Simulation summary

## Cd3B2Sn3C2 [P-6m2]
r2SCAN results
average DOS within approximately ±0.2 eV of the Fermi level: 0.219 states/eV per atom

## K2TaSbO6 [Fm-3m]
HSE06 results
calculated energy gap: 4.40 eV